Simulation summary

Calculations on TaWSi4 (space group C2/m) with DFT (LDA) yield a mean density of states in a window of roughly ±0.4 eV centred on EF of 0.248 states/eV per atom.
Calculations on the (11-20) surface of rhombohedral SnGe4Se2Te3 (space group R3m, #160) (4.1 Å film) with DFT (r2SCAN) yield a γ_surf of 0.19 J/m².
Calculations on neutral Ga on the As site (site 3 of 5) in triclinic Ga7As5Sb2 (space group P1, #1) (28-atom cell) with AM05 yield a calculated HOMO-LUMO gap of 0.000 eV.
With DFT-PBEsol, we obtain for a (010) slab of Cu2Ag2TeO6 (about 9 Å thick (on the ordered crystal's own axes)) (remark: not the ground state) a highest spin magnetic moment among all atomic sites of 0.588 Bohr magnetons.
With DFT-PBEsol, we obtain for Y2CoIr2Rh (space group C2/m) an aggregate compressional wave velocity VP of 4.937 km/s, a transverse elastic wave velocity in the polycrystal of 2.544 km/s and a Debye temperature (elastic) of 332.3 K.
With rVV10, we obtain for a substitutional Au impurity at the Bi site (3-fold site) in laitakarite (Bi4Se3) (space group R-3m, #166) (1 in 16) an energy of substitution of 0.82 eV.
With HISS, we obtain for the (0001) surface of trigonal bismuth trifluoride (space group P-3c1, #165) (3.6 Å film) a calculated minimum direct band gap of 5.743 eV.
With DFT (r2SCAN), we obtain for neutral interstitial Bi in hexagonal Sc10Ga3Bi3 intermetallic (space group P-62m, #189) (32-atom cell) a mean density of states in a window of roughly ±0.4 eV centred on EF of 0.766 states/eV per atom.
Calculations on the (11-20) surface of rhombohedral Ge2Te3 (space group R-3m, #166) (6.1 Å film) with mBEEF yield a mean density of states in a window of roughly ±0.2 eV centred on EF of 0.399 states/eV per atom.
With DFT (r2SCAN), we obtain for the (110) surface of tetragonal CdMgSSe (space group P4/mmm, #123) (16.3 Å film) an ionization energy of 5.11 eV.
Calculations on the (10-10) surface of Hf3Ir2CuAl3 (space group P-62m) (12.4 Å film) with v2-sregTM yield a WF of 4.23 eV.
With AM05, we obtain for a neutral Cu vacancy (site 3 of 3) in orthorhombic AgCu7 intermetallic (space group Cmmm, #65) (32-atom cell, Cu-rich) (remark: doubtful: it includes the strain energy of another functional's geometry) a defect formation energy of 1.17 eV.